With RPBE ΔSCF on r2SCAN+rVV10 geometries, we obtain for a surface W atom (bonded to 10 W, and to F of the adsorbate; 0.1 Å above the adsorbate-free surface's top heavy atom; one of 3 alike) beside intact adsorbed WF6 on clean (110) surface of tungsten (surface coverage 0.88 nm⁻²) (remark: its lab check passed, but had no case like this; at best metastable, as a reacted form is lower) a BE(W 4f7/2) relative to the Fermi edge with single-line experimental calibration of 31.50 eV and a ΔEB(W 4f7/2) relative to the substrate line of 0.11 eV.
With HSE06 ΔSCF on r2SCAN+rVV10 geometries, we obtain for a W atom (in C10H24N3W; bonded to 3 N, and to 3 N and Al of the surface) of reacted W(NtBu)2(NMe2)2 (split into C10H24N3W (on Al and N) and C2H6N (on Al)) on AlN(101̄0) (clean surface) (surface coverage 0.59 nm⁻²) (remark: its lab check passed, but had no case like this; its calibration, in a metal, may not carry over; other products may be lower; less sure, as electrons probably drifted into a level that the hole pulls down; less sure for a transition metal in a compound) a W 4f7/2 binding energy (referenced to the vacuum level of the adsorbate-free surface, calibrated to one measured line) of 39.15 eV.
With HSE06 ΔSCF on r2SCAN+rVV10 geometries, we obtain for a W atom (in Cl3H3N2W; bonded to N and 3 Cl, and to N of the surface) of the adsorbed product of the step N-WCl4* + N2H4 → N-WCl3(NHNH2)* + HCl (earlier: WCl5 binds at N-H and loses Cl as HCl) on NH₂/NH-terminated β-Si₃N₄(0001) with 6.0 NH₂ nm⁻² and 6.0 NH nm⁻² (surface coverage 0.67 nm⁻²) (remark: its lab check passed, but had no case like this; its calibration, in a metal, may not carry over; the product may have lower forms; about the mean of a spin-split line; less sure for a transition metal in a compound) a W 4f7/2 binding energy (referenced to the vacuum level of the adsorbate-free surface, calibrated to one measured line) of 37.27 eV.
Calculations on a W atom (bonded to 4 N, and to Ir of the surface) of intact adsorbed W(NtBu)2(NMe2)2 on clean (111) surface of iridium (surface coverage 0.63 nm⁻²) with PBEsol ΔSCF on r2SCAN+rVV10 geometries (remark: its lab check passed, but had no case like this; its calibration, in a metal, may not carry over; less sure for a transition metal in a compound) yield a BE(W 4f7/2) relative to the Fermi edge with single-line experimental calibration of 32.35 eV.
With r2SCAN ΔSCF on r2SCAN+rVV10 geometries, we obtain for a W atom (in Cl4W; bonded to 4 Cl, and to 3 Ru of the surface) of reacted WCl6 (split into Cl4W (on Ru) and 2 × Cl (on Ru)) on clean (0001) surface of ruthenium (surface coverage 0.99 nm⁻²) (remark: its lab check passed, but had no case like this; its calibration, in a metal, may not carry over; other products may be lower; less sure for a transition metal in a compound) a BE(W 4f7/2) relative to the Fermi edge with single-line experimental calibration of 32.16 eV.
With PBEsol ΔSCF on r2SCAN+rVV10 geometries, we obtain for a W atom (in Cl3W; bonded to 3 Cl, and to 3 Pt of the surface) of the adsorbed product of the step WCl4* → WCl3* + Cl* (earlier: WCl5 dissociates at its bond to Cl) on clean (111) surface of platinum (surface coverage 0.94 nm⁻²) (remark: its lab check passed, but had no case like this; the program warned about the relaxation's electronic state; its calibration, in a metal, may not carry over; the product may have lower forms; less sure for a transition metal in a compound) a BE(W 4f7/2) relative to the Fermi edge with single-line experimental calibration of 32.98 eV.